Simulation summary

the gas-phase dissociation InBr2 → InBr + Br
functional: r²SCAN-D4//ωB97X-D3(BJ)
remark: not checked against measurements
bond dissociation energy at 0 K: 1.66 eV

the gas-phase dissociation Al(iPr)Cl2 → AlCl2 + iPr
functional: B2GP-PLYP-D3(BJ)//ωB97X-D3(BJ)
remark: not checked against measurements
bond dissociation energy at 0 K: 3.07 eV

bond scission in a free CHF₂CF₂CH₂F molecule to form CHF₂CF₂ and CH₂F, parent molecule: 1,1,2,2,3-pentafluoropropane
functional: CCSD(T)//ωB97X-D3(BJ)
remark: not checked against measurements
bond dissociation energy at 0 K: 4.08 eV

the gas-phase dissociation MgCp2 → MgCp + Cp
functional: r²SCAN-D4//ωB97X-D3(BJ)
remark: not checked against measurements
bond dissociation energy at 0 K: 3.31 eV

I atom loss from gaseous ZrOI to form ZrO
functional: B2GP-PLYP-D3(BJ)//ωB97X-D3(BJ)
remark: not checked against measurements; a ground state's spin is unsure
bond dissociation energy at 0 K: 3.51 eV

bond scission in a free Sn(NH₂)₂ molecule to form Sn(NH₂) and NH₂
functional: CCSD(T)//ωB97X-D3(BJ)
remark: not checked against measurements
bond dissociation energy at 0 K: 3.23 eV

bond scission in a free CrO₂Cl(NH₂) molecule to form CrO₂Cl and NH₂
functional: ωB97M-V//ωB97X-D3(BJ)
remark: not checked against measurements; unsure, as CCSD(T) disagrees; the double hybrid and the other functionals disagree
bond dissociation energy at 0 K: 2.70 eV

the gas-phase dissociation BS → B + S
functional: B2GP-PLYP-D3(BJ)//ωB97X-D3(BJ)
remark: not checked against measurements
bond dissociation energy at 0 K: 5.73 eV